Simulation summary

With r2SCAN, from the optical spectrum, we obtain for Ti4Zn2O (#227) a plasma frequency of the conduction electrons of 1.38 eV. Calculations on AgGaSnS4 (I-4) with HSE06 with spin-orbit coupling where it matters, at 300 K yield a hole density-of-states effective mass (HSE06) of 9.69 m_e. With evGW0 from r2SCAN, we obtain for BaCd2O3 (#44) a minimum direct band gap (evGW0) of 2.66 eV. Calculations on Pd2Au3In3 (#189) with r2SCAN+rVV10 yield a total magnetic moment per atom of 0.00 μB per atom. With HSE06, we obtain for MgCuSb (#62) a calculated band-gap energy of 0.00 eV. With r²SCAN, we obtain for MgSb2Te4 (R-3m) a volumetric mass density of 5.72 g/cc, a ΔE vs. competing phases of 22 meV/atom and a cohesive energy E_c of 2.64 eV atom⁻¹. Calculations on CsCuO2 (Cmcm) with HSE06 yield a calculated band-gap energy of 3.07 eV. Calculations on Li2Zn3F8 (C2/m) with r²SCAN yield a BTE-calculated LTC along the a axis at 300 K using r2SCAN of 3.03 W/m·K, a r2SCAN lattice thermal conductivity κ_L in the b direction at 300 K from the phonon Boltzmann equation of 5.20 W/m·K, a phonon thermal conductivity along the c axis at 300 K from r2SCAN Boltzmann transport calculations of 5.65 W/m·K, a phonon MFP at 50% of cumulative κ_L at 300 K from the Boltzmann transport equation with r2SCAN of 29.4 nm, an isotopically pure average lattice thermal conductivity at 300 K (r2SCAN, BTE) of 4.55 W/m·K and a Γ_4ph/Γ_total of heat-carrying phonons at 300 K (r2SCAN, BTE) of 10.4 %.